Computed values

r²SCAN+rVV10 with HSE06 band edges predicts that Fm-3m SrO(100) on P63/mmc GaS(0001) has a band offset VBM(SrO) − VBM(GaS) of 0.874 eV and a band offset CBM(SrO) − CBM(GaS) of 3.37 eV.